First-principles data

Q: What does DFT (r2SCAN) give for D022 NbNi₃?
A: The 11 component of the elastic stiffness tensor in Voigt notation is 316 GPa, the 12 component of the elastic stiffness tensor in Voigt notation is 200 GPa, the 13 component of the elastic stiffness tensor in Voigt notation is 176 GPa, the 33 component of the elastic stiffness tensor in Voigt notation is 333 GPa, the 44 component of the elastic stiffness tensor in Voigt notation is 123 GPa and the 66 component of the elastic stiffness tensor in Voigt notation is 120 GPa.